DFT results

r2SCAN with HSE06 band edges run on B4 Ba2 O11 Sc2 in C2/c, No. 15, V_O defect, 8f site at (0.01, 0.22, 1.0), most favorable growth conditions for the defect (remark: further charges may be stable) finished: formation energy in the +2 charge state with the Fermi level at the valence band maximum = -4.87 eV, formation energy in the +1 charge state with the Fermi level at the valence band maximum = -1.13 eV, formation energy in the 0 charge state with the Fermi level at the valence band maximum = 2.18 eV, formation energy in the -1 charge state with the Fermi level at the valence band maximum = 7.63 eV
r2SCAN with HSE06 band edges run on orthorhombic magnesium tin nitride, C_N defect, on the 4a site, fractional coordinates 0.08, 0.62, 0.38 finished: 300 K emission peak width (FWHM) for capture of a VBM hole by the -1 charge state = 0.41 eV
DD-RSH-CAM run on NaZnP in P4/nmm, interstitial P finished: (1+/1−) defect level above the top of the valence band = 0.96 eV, (1+/1−) defect level below the bottom of the conduction band = 1.19 eV
r2SCAN+rVV10 with HSE06 band edges run on orthorhombic tin selenide in Pnma, No. 62, V_Sn defect, under the most favorable growth conditions for the defect finished: formation energy ΔEf with the Fermi level at the center of the bandgap = 0.55 eV
DFT (r2SCAN) run on KVO3 in Pbcm, (010) surface, ending in O over K finished: γ_surf = 0.33 J/m^2
hybrid DFT (HSE06) run on cubic gallium phosphide, Ga_i defect (remark: further charges may be stable) finished: emission FWHM at 300 K for electron capture in charge state +2 = 0.19 eV
r2SCAN with HSE06 band edges run on Ga1 Ni2 Sb1 Ti2 in I-42d, No. 122, V_Ni defect, under the most favorable growth conditions for the defect finished: formation energy ΔEf with the Fermi level at the center of the bandgap = 1.35 eV
DFT (r2SCAN) run on Fe1 P8 W1(10-10) surface in P-31c, No. 163, WP2 termination above 2 P finished: workfunction = 4.85 eV